Formula, Space group, System, Functional, Remark, Result
Cd3Zn5Te8, Pmm2, "neutral Te vacancy (site 5 of 6), 32-atom cell", DFT (r2SCAN), -, mean outward shift of the defect site's first shell of neighbours -0.244 Å; largest shift of a host atom 0.869 Å
SnGe2Si5, P3m1, "neutral Sn vacancy (next to 3 Ge and 1 Si), 48-atom cell", DFT (r2SCAN), -, mean outward shift of the defect site's first shell of neighbours -0.520 Å; largest shift of a host atom 0.634 Å
Mn3WO6, R3, "neutral Mn vacancy (site 1 of 3), 40-atom cell", hybrid DFT (HSE06), doubtful: the result may have an error that comes from the set-up or the analysis, mean outward shift of the defect site's first shell of neighbours 0.249 Å
CuZn2GaSe4, "R3m, No. 160", "neutral Zn-site vacancy (site 1 of 2), cell size N_atoms = 32", DFT (r2SCAN), -, mean outward shift of the defect site's first shell of neighbours -0.078 Å; largest shift of a host atom 0.247 Å
ScNi5Ga7, C2, "neutral Sc-on-Ga antisite (next to 5 Ga, 5 Ni and 2 Sc), 26-atom cell", DFT (r2SCAN), -, mean outward shift of the defect site's first shell of neighbours 0.056 Å; largest shift of a host atom 0.177 Å
NbW2MoS8, "Imm2, No. 44", "neutral Mo antisite on the W site, cell size N_atoms = 24", r2SCAN+D3(BJ), -, mean outward shift of the defect site's first shell of neighbours 0.003 Å; largest shift of a host atom 0.007 Å
Pt2CuGa3, R-3c, "neutral Cu-on-Ga antisite, 24-atom cell", DFT (r2SCAN), -, mean outward shift of the defect site's first shell of neighbours -0.002 Å; largest shift of a host atom 0.062 Å
stannite Cu2HgGeTe4, -, "neutral Cu-site vacancy, cell size N_atoms = 32", DFT (PBEsol), -, mean outward shift of the defect site's first shell of neighbours -0.137 Å; largest shift of a host atom 0.165 Å
Na3NbS2Se2, "Fmm2, No. 42", "neutral Nb-site vacancy, cell size N_atoms = 32", hybrid DFT (HSE06), -, mean outward shift of the defect site's first shell of neighbours -0.542 Å; largest shift of a host atom 2.132 Å
RuRh2Ga3, P4/mmm, "neutral Ru-on-Rh antisite, 24-atom cell", DFT (r2SCAN), -, mean outward shift of the defect site's first shell of neighbours -0.008 Å; largest shift of a host atom 0.036 Å
GaAlSb2, Pmm2, "neutral Al-on-Sb antisite (site 1 of 6), 24-atom cell", DFT (r2SCAN), -, mean outward shift of the defect site's first shell of neighbours -0.072 Å; largest shift of a host atom 0.096 Å
Sc8C3Se4O, R-3m, "neutral Sc vacancy (next to 3 C), 32-atom cell", DFT (r2SCAN), -, mean outward shift of the defect site's first shell of neighbours 0.133 Å; largest shift of a host atom 0.148 Å
Y3Pd12Bi, "P4/mmm, No. 123", "neutral Pd-site vacancy (site 5 of 5), cell size N_atoms = 32", DFT (r2SCAN), -, mean outward shift of the defect site's first shell of neighbours -0.025 Å; largest shift of a host atom 0.085 Å
ZrPd14Au, "P4/mmm, No. 123", "neutral Pd-site vacancy (site 3 of 5), cell size N_atoms = 32", DFT (r2SCAN), -, mean outward shift of the defect site's first shell of neighbours -0.032 Å; largest shift of a host atom 0.041 Å
Fe3Pt13, "Amm2, No. 38", "neutral Pt-site vacancy (site 4 of 7), cell size N_atoms = 32", DFT (PBEsol), -, mean outward shift of the defect site's first shell of neighbours -0.038 Å; largest shift of a host atom 0.057 Å
ordered Cd1.5Zn0.5SnO4, "Imm2, No. 44", "neutral Cd antisite on the Sn site, cell size N_atoms = 28", DFT (r2SCAN), -, mean outward shift of the defect site's first shell of neighbours 0.155 Å; largest shift of a host atom 0.205 Å